Computed values

When Ga–P bond cleavage in Ga(OH)$_2$(H$_2$O)-PH$_2$ (a cluster model of GaP) by HBr in aqueous solution (with 3 extra waters treated explicitly, 1 mol L⁻¹ preassembled etchant, metal first coordinates the incoming group) is calculated with PBE0-D3(BJ)/SMD//B3LYP-D4 (remark: this method missed its lab check; the vibrations don't confirm a saddle; includes the metal's uptake of water; the metal may hold too few waters), the activation free energy from the separated reactants to the first transition state (Ga–Br bond formation) at 25 °C is -18.2 kJ/mol. When TiF$_4$(ads) → TiF$_3$(ads) + F(ads) on C54-TiSi$_2$(131) (Si/Ti termination, a < b < c) is calculated with r²SCAN+rVV10//rev-vdW-DF2 (remark: this method puts whole depositions too far uphill), the energy of reaction with all species adsorbed separately is -0.86 eV. We ran rev-vdW-DF2 on CH3CHOH adsorbed on Ir(111) precovered with 1.9 (MeCp) per nm² (1.61 nm² cell) (remark: this method missed its lab check on clean surfaces; the clean surface's cell may differ in width) and found that its change in adsorbate binding energy from the clean surface (positive = weakened, negative = strengthened) is 0.16 eV. When the F$_\text{O}$–V$_\text{Si}$ pair in ZrSiO$_4$ [I4$_1$/amd] (charge 0, spin 1/2, about Cs symmetry, nucleus: Si with 4 O at 1.62 to 1.63 Å, 3.38 Å from the atom with the most spin) is calculated with PBEsol on HSE06 geometries (remark: the isotropic part lacks core polarization), the ²⁹Si isotropic hyperfine coupling constant is 0.40 MHz and the anisotropic HF interaction constant b for ²⁹Si (defined by A∥ = a + 2b) is -0.35 MHz. We ran HSE06-D3(BJ)//r²SCAN+rVV10 on the reaction AlMe2* → AlMe* + Me* (further dissociation; following AlMe3 → AlMe2* + Me*; the grafted Al is bonded to two O and one Zn of the surface) on bare (10$\bar{1}$0)-oriented wurtzite ZnO substrate (1.34 nm² simulation cell) (remark: not checked against measurements) and found that its energy barrier is 0.66 eV and its ΔE‡_rev is 0.71 eV. We ran hybrid DFT (HSE06) on Sr on La's site next to a vacancy of O in hexagonal La2O3 [P-3m1] (charge 0, spin 1/2, on the O site with 6 La at a mean 2.73 Å, about Cs symmetry, nucleus: La with 6 O at 2.30 to 2.71 Å, 4.12 Å from the atom with the most spin, mean of 2 alike) (remark: the isotropic part lacks core polarization) and found that its ¹³⁹La A-tensor principal component (smallest in magnitude) is 102 MHz, its principal ¹³⁹La hyperfine coupling of second-largest magnitude is 103 MHz and its largest-magnitude principal value of the ¹³⁹La hyperfine tensor is 165 MHz. When a C atom (bonded to H, 2 C and Ru; one of 8 alike) of intact adsorbed RuCp2 on bare Si0.5Ge0.5(100), with buckled dimers (p(2×2)) (coverage 0.82 per nm²) is calculated with PBEsol ΔSCF on r²SCAN+rVV10 geometries (remark: not checked against measurements; one random arrangement of the alloy; partly dissociated, with a bond stretched by over 18%; less sure, as electrons probably drifted into a level that the hole pulls down), the core-level C 1s binding-energy shift (relative to C bonded to H, 2 C and Ru in gaseous RuCp2) is -0.15 eV. We ran harmonic transition-state theory on RPBE//rev-vdW-DF2 on the dissociation of adsorbed 1,3-cyclohexadiene into adsorbed cyclo[CH$_2$CHCHCHCHCH] and adsorbed H on Cu(111) (chd: 1,3-cyclohexadiene) (remark: the reactant is unbound in this method, so this means little) and found that its log10(k$_f$/s⁻¹) at 200 °C is 2.6, its log10(k$_f$/s⁻¹) at 300 °C is 4.3 and its log10(k$_f$/s⁻¹) at 400 °C is 5.5. We ran HSE06-D3(BJ)//r²SCAN+rVV10 on the reaction Co(CH3COO)2* + 2 H* (on O) → Co vacancy holding 2 H + Co(CH3COO)2(g) at a top Co atom (originally bonded to 5 O) on bare (100) facet of CoO (in-plane supercell area: 1.42 nm2) (remark: not checked against measurements; a structure isn't fully relaxed; another spin state is close in energy) and found that its desorption energy (E$_{des}$) of the etch product is 3.05 eV. We ran hybrid DFT (HSE06) on Cu on B's site in BN [F-43m] (charge 0, spin 1, about C2v symmetry, nucleus: B with 4 N at 1.54 to 1.57 Å, 2.59 Å from the atom with the most spin, mean of 2 alike) (remark: in a test radical the isotropic part was over 25% off the all-electron value) and found that its ¹¹B Fermi contact term A$_{iso}$ is -4.47 MHz and its axial part b of the boron-11 hyperfine tensor (where A∥ = a + 2b) is 1.13 MHz. When the etch step *Ti + *OH + HF(g) → *Ti-F + H2O(g) (HF turning OH into H2O, with its F going to Ti) on hydroxylated tetragonal SrTiO3(001), SrO-ended, with 3.3 OH that bridge two Sr and 3.3 lattice OH per nm² (1.21 nm² cell) is calculated with ωB97M-V//r²SCAN+rVV10 (remark: not checked against measurements; the surface is metastable, as it has a lower form), the ΔE$_{rxn}$ (separated reactants → separated products) is -0.31 eV. When a C atom (bonded to 3 H and C; one of 12 alike) of intact adsorbed Hf(OtBu)4 on hydroxylated ($\bar{1}$11) face of monoclinic-phase HfO$_2$ bearing 2.3 terminal and 2.3 bridging OH groups per square nanometer (adsorbed at a surface density of 0.57 × 10¹⁴ per cm²) is calculated with r²SCAN on r²SCAN+rVV10 geometries, the Bader effective charge of carbon in the ground state is -0.01 e, the atoms-in-molecules (AIM) charge on C with the core vacancy present and its charge counted is -1.12 e, the core-hole-induced increase in the adsorbate's Bader electron count (overestimates CT) is 0.12 and the range (max − min) of C 1s shifts over like atoms in the initial-state approximation is 0.63 eV. We ran DFT (r2SCAN) on an O atom (bonded to 4 In; to 3 In without the defect; 3.04 Å from the defect) at an O vacancy (charge 0; the missing O was bonded to 3 In; nearest metals In at 1.5 Å, In at 2.2 Å, In at 2.6 Å, In at 3.5 Å and Zn at 3.5 Å) in In-Ga-Zn oxide (amorphous, 5:1:6 metal atomic ratio) (remark: such values missed their lab check; a learned potential made the glass; includes a lasting rearrangement of the glass) and found that its C_Q (e²qQ/h) of ¹⁷O is -2.98 MHz and its electric field gradient asymmetry parameter is 0.73. When interstitial O near the interface of amorphous HfO2 on amorphous SiO2 (3.4 Å into the amorphous HfO2 from interface 2, bonded to 2 O at charge +2, bonded to 4 Hf at charge -2) is calculated with TASK (remark: one site in one model; one charge is only metastable; the glass itself may hold the carrier; not converged with the cell's size; its depth differs with its charge; the same calculation in HSE06 missed its lab check), the E$_t$ − E$_v$ (+2/0), a-HfO$_2$ is -0.09 eV. When the elementary step *SiH$_2$Cl$_2$ → *SiHCl$_2$ + *H on the Ni/Si-terminated (010) facet of NiSi in the cell setting with b < a < c is calculated with rev-vdW-DF2 (remark: the barrier may be far too high, as the path may not begin at the reactant's lowest pose), the breaking Si-H bond distance at the TS is 2.03 Å, the magnitude of the TS imaginary frequency with the slab atoms held fixed is 132 cm^-1, the transition-state net Bader charge of the adsorbate is -0.95 e and the E$_{ZPE}$(TS) − E$_{ZPE}$(IS) is 0.00 eV. When the surface reaction SiH$_4$_ads → SiH$_3$_ads + H_ads on Mo(321) with 5.4 × 10¹⁴ cm⁻² of preadsorbed Si (periodic surface cell of 1.11 square nanometres) is calculated with rev-vdW-DF2 (remark: this method missed its lab check on clean surfaces' barriers; the clean surface's value is doubtful), the ΔE$_a$,app (covered − clean), with gas-phase reference states is 0.59 eV.